Simulation summary

## AlAs/In0.4375Ga0.5625As0.5P0.5 on AlAs(001)
HSE06 + SOC results
electron barrier from the first layer into the second: -0.233 eV
hole barrier from the first layer into the second: -0.414 eV
calculated first layer's gap: 1.99 eV
calculated second layer's gap: 1.35 eV

## In0.4375Ga0.5625As/In0.6875Al0.125Ga0.1875As0.3125P0.6875 on In0.75Al0.25As(001)
HSE06 + SOC results
electron barrier from the first layer into the second: 0.370 eV
hole barrier from the first layer into the second: 0.285 eV
calculated first layer's gap: 0.424 eV
calculated second layer's gap: 1.08 eV

## GaAs/Al0.1875Ga0.8125As0.9375Sb0.0625 on AlAs0.875P0.125(001)
HSE06 + SOC results
electron barrier from the first layer into the second: 0.107 eV
hole barrier from the first layer into the second: -0.00971 eV
calculated first layer's gap: 1.31 eV
calculated second layer's gap: 1.41 eV

## GaAs0.75Sb0.25/Al0.25Ga0.75As on GaAs0.75P0.25(001)
HSE06 + SOC results
electron barrier from the first layer into the second: 0.154 eV
hole barrier from the first layer into the second: 0.544 eV
calculated first layer's gap: 0.974 eV
calculated second layer's gap: 1.67 eV

## In0.375Ga0.625As/InP on In0.375Ga0.625As(001)
HSE06 + SOC results
electron barrier from the first layer into the second: 0.258 eV
hole barrier from the first layer into the second: 0.403 eV
calculated first layer's gap: 0.743 eV
calculated second layer's gap: 1.40 eV

## Si0.90625Sn0.09375/Si0.53125Ge0.46875 on Si(001)
HSE06 + SOC results
electron barrier from the first layer into the second: 0.198 eV
hole barrier from the first layer into the second: -0.0914 eV
calculated first layer's gap: 0.693 eV
calculated second layer's gap: 0.799 eV

## GaAs0.0625P0.9375/Al0.75Ga0.25P0.5625Sb0.4375 on In0.375Al0.625P(001)
HSE06 + SOC results
electron barrier from the first layer into the second: -0.0298 eV
hole barrier from the first layer into the second: -0.429 eV
calculated first layer's gap: 1.68 eV
calculated second layer's gap: 1.23 eV

## β-Al1.25Ga0.75O3/β-Al0.25Ga1.75O3 on β-Al1.25Ga0.75O3(010)
a dielectric-dependent hybrid + SOC results
electron barrier from the first layer into the second: -1.12 eV
calculated first layer's gap: 6.74 eV
calculated second layer's gap: 5.50 eV

## In0.125Al0.8125Ga0.0625As0.125P0.875/Al0.5625Ga0.4375As on GaP0.875Sb0.125(110)
HSE06 + SOC results
electron barrier from the first layer into the second: 0.167 eV
hole barrier from the first layer into the second: -0.697 eV
calculated first layer's gap: 2.09 eV
calculated second layer's gap: 1.56 eV

## PbTiO3/SrSnO3 on Ba0.5Ca0.5Hf0.5Ti0.5O3(001)
a dielectric-dependent hybrid + SOC results
remark: this method failed a lab check: barrier for electrons
electron barrier from the first layer into the second: 0.349 eV

## InAs0.9375P0.0625/GaAs0.4375Sb0.5625 on InAs0.25P0.75(001)
HSE06 + SOC results
electron barrier from the first layer into the second: 0.583 eV
hole barrier from the first layer into the second: -0.341 eV
calculated first layer's gap: 0.381 eV
calculated second layer's gap: 0.623 eV

## In0.625Al0.1875Ga0.1875As/In0.4375Al0.125Ga0.4375As on InP(001)
HSE06 + SOC results
electron barrier from the first layer into the second: 0.0333 eV
hole barrier from the first layer into the second: -0.0520 eV
calculated first layer's gap: 0.856 eV
calculated second layer's gap: 0.837 eV